- clean Ge(100)-p(2×2) buckled-dimer surface after addition of 12.5 Cl atoms per nm², recoil ejection of GeCl2 from the surface, single trajectory, recoil energy 3.313 eV, whole GeCl₂ group kicked along the outward surface normal, 2 Ge–Ge bonds to the surface, group's Ge atom 1.46 Å below the topmost atom, 1.28 nm² cell, 0 K: r²SCAN molecular dynamics restoring force on GeCl₂ at 24.79 fs 1.87 eV/Å, restoring force on GeCl₂ at 56.02 fs 1.93 eV/Å, restoring force on GeCl₂ at 96.21 fs 1.32 eV/Å, restoring force on GeCl₂ at 149.79 fs 0.31 eV/Å, restoring force on GeCl₂ at 216.77 fs 0.24 eV/Å, restoring force on GeCl₂ at 297.15 fs 0.13 eV/Å